First-principles data

At the ωB97M-V//PBE0-D3(BJ) level, the gas-phase reaction IrI3 + NH3 → IrI2(NH2) + HI (remark: not checked against measurements; unsure, as CCSD(T) disagrees; a ground state's spin is unsure) shows an enthalpy change of the reaction at 298 K of 41.1 kJ/mol, a Δ_rG (298 K, 1 bar) of 46 kJ/mol, a Δ_rG (500 K, 1 bar) of 47 kJ/mol and a Δ_rG (700 K, 1 bar) of 48 kJ/mol.
According to ωB97M(2)//PBE0-D3(BJ), the gas-phase reaction In(OEt)3 + NH3 → In(NH2)(OEt)2 + EtOH (remark: not checked against measurements) has an enthalpy change of the reaction at 298 K of 18.7 kJ/mol.
According to ωB97M-V//PBE0-D3(BJ), the gas-phase reaction Rh(acac)(cod) + H2 → RhH(cod) + Hacac (acac: acetylacetonato, cod: 1,5-cyclooctadiene) (remark: not checked against measurements) has an enthalpy change of the reaction at 298 K of 176.0 kJ/mol, a Δ_rG (298 K, 1 bar) of 149 kJ/mol, a Δ_rG (500 K, 1 bar) of 129 kJ/mol and a Δ_rG (700 K, 1 bar) of 111 kJ/mol.
At the PW6B95-D3(BJ)//ωB97X-D3(BJ) level, the gas-phase abstraction Ru(dmbd)(CO)3 + NH2 → Ru(CH3C(CH2)C(CH2)CH2)(CO)3 + NH3 (dmbd: 2,3-dimethylbutadiene) (remark: the same calculation in ωB97M-V missed its lab check on transition metals' reaction enthalpies) shows a ΔH of reaction at 298 K of -61.9 kJ/mol.
At the r²SCAN-D4//ωB97X-D3(BJ) level, the gas-phase oxidative-addition pathway from Ir(CH2CHCH2)(CO)2 + SiH2Cl2 to Ir(CH2CHCH2)(SiH2Cl)Cl(CO)2 (remark: the same calculation in ωB97M-V missed its lab check on transition metals' reaction enthalpies) shows a ΔH of reaction at 298 K of -29.6 kJ/mol.
According to ωB97M-V//PBE0-D3(BJ), the gas-phase reaction GeH3(SiMe3) → GeH2 + SiHMe3 (remark: not checked against measurements) has an enthalpy change of the reaction at 298 K of 154.8 kJ/mol, a Δ_rG (298 K, 1 bar) of 110 kJ/mol, a Δ_rG (500 K, 1 bar) of 80 kJ/mol and a Δ_rG (700 K, 1 bar) of 49 kJ/mol.
According to PW6B95-D3(BJ)//ωB97X-D3(BJ), the gas-phase oxidative addition RhCp(CO) + CH3OH → RhH(CH3O)Cp(CO) (remark: the same calculation in ωB97M-V missed its lab check on transition metals' reaction enthalpies) has a ΔH of reaction at 298 K of -40.1 kJ/mol.
At the PBE0-D3(BJ) level, the gas-phase reaction Zr(tBu)(OMe)3 → ZrH(OMe)3 + Me2C=CH2 (remark: not checked against measurements) shows an enthalpy change of the reaction at 298 K of 102.7 kJ/mol and a ΔS_rxn at 298 K and 1 bar of 168 J/(mol K).